Task: estimate the optB86b-vdW result for PbZrCl2 (P-6m2).
Answer: cell volume per atom 26.1 Å³ per atom

Q: What does r2SCAN+rVV10 give for NaCaBiSe₃ (C2/m, #12)?
A: The cell volume per atom is 26.2 Å³ per atom.

Task: estimate the DFT-PBEsol result for ordered Zr₀.₅Ti₀.₅N (P4/mmm, #123).
Answer: cell volume per atom 10.7 Å³ per atom

Q: What does DFT-r2SCAN give for ordered Ba₀.₇₅Ca₀.₂₅TiO₃ (Cm, #8)?
A: The cell volume per atom is 12.7 Å³ per atom.

Q: What does DFT-r2SCAN give for Li₂MgAl (F4̄3m, #216)?
A: The cell volume per atom is 18.2 Å³ per atom.

Task: estimate the DFT-HSE06 result for AuSbTe₂ (P3m1, #156).
Answer: cell volume per atom 30.8 Å³ per atom

Task: estimate the DFT-r2SCAN result for SrIrP (I41md).
Answer: cell volume per atom 20.8 Å³ per atom

Task: estimate the r2SCAN+rVV10 result for K₂NiP (Amm2, #38).
Answer: cell volume per atom 25.1 Å³ per atom